Calculations on the GaAs₁₋ₓSbₓ (x = 0.5)–In₀.₂₅Al₀.₇₅As₀.₇₅Sb₀.₂₅ heterointerface on a (001) InP substrate with HSE06 + spin-orbit coupling yield a conduction band discontinuity ΔEc (positive if higher in In₀.₂₅Al₀.₇₅As₀.₇₅Sb₀.₂₅) of 0.359 eV, a valence band discontinuity ΔEv (positive if higher in GaAs₀.₅Sb₀.₅) of 0.489 eV, a theoretical band gap of GaAs₀.₅Sb₀.₅ of 0.741 eV and a theoretical band gap of In₀.₂₅Al₀.₇₅As₀.₇₅Sb₀.₂₅ of 1.59 eV.